Simulation summary

| crystal | space group | case | method | remark | result |
|---|---|---|---|---|---|
| KAsSeO6 | #149 | (11-20) slab, 4.8 Å film | HSE06 | - | mean distance to the nearest neighbour 1.788 Å; distance between the film's outermost nuclei 4.136 Å; shortest distance between two atoms 1.604 Å |
| Ti3Cu4Si2 | P-62m | (10-10) surface, 20.9 Å film | r²SCAN | - | mean distance to the nearest neighbour 2.399 Å; distance between the film's outermost nuclei 19.67 Å; shortest distance between two atoms 2.302 Å |
| Hf4CN | #109 | (110) slab, 8.0 Å film | r²SCAN | - | mean distance to the nearest neighbour 2.199 Å; distance between the film's outermost nuclei 6.979 Å; shortest distance between two atoms 2.083 Å |
| CuSe2 | - | (10-10) film, about 10 Å thick, with S for the outermost Se | PBEsol | - | mean distance to the nearest neighbour 2.301 Å; height between the outermost atoms 8.106 Å; distance from a replaced site to the nearest atom of the rest of the film 2.286 Å |
| CaMgGe | #62 | (100) slab, 7.4 Å film | HSE06 | - | mean distance to the nearest neighbour 2.841 Å; distance between the film's outermost nuclei 6.679 Å; shortest distance between two atoms 2.709 Å |
| RbAgI2 | #119 | (100) slab, 6.7 Å film | HSE06 | doubtful: the cell's symmetry or starting geometry may have kept it from a lower structure | mean distance to the nearest neighbour 2.989 Å; distance between the film's outermost nuclei 5.182 Å; shortest distance between two atoms 2.678 Å |
| RbTlZn2Sb2 | #164 | (11-20) slab, 6.8 Å film | r²SCAN | - | mean distance to the nearest neighbour 2.846 Å; distance between the film's outermost nuclei 5.222 Å; shortest distance between two atoms 2.498 Å |
| RbZnInAs2 | #12 | (100) slab, 20.2 Å film | HSE06 | - | mean distance to the nearest neighbour 2.775 Å; distance between the film's outermost nuclei 18.62 Å; shortest distance between two atoms 2.557 Å |
| Mg4Pt2GaGe | - | (11-20) film, about 11 Å thick (on the ordered crystal's own axes), with Ag for the outermost Mg | PBEsol | - | mean distance to the nearest neighbour 2.589 Å; height between the outermost atoms 8.877 Å; distance from a replaced site to the nearest atom of the rest of the film 2.728 Å |
| SrPt2As2 | #14 | (010) slab, 6.7 Å film | r²SCAN | - | mean distance to the nearest neighbour 2.613 Å; distance between the film's outermost nuclei 4.846 Å; shortest distance between two atoms 2.429 Å |
| RhMnSe4 | #10 | sheet, 2 layers | r²SCAN+rVV10 | - | mean distance to the nearest neighbour 2.461 Å; height between the outermost atoms 8.291 Å; mean spacing of the layers 5.460 Å |
| AlB2PAs2 | #44 | (100) slab, 8.8 Å film | r²SCAN | - | mean distance to the nearest neighbour 2.054 Å; distance between the film's outermost nuclei 7.535 Å; shortest distance between two atoms 1.920 Å |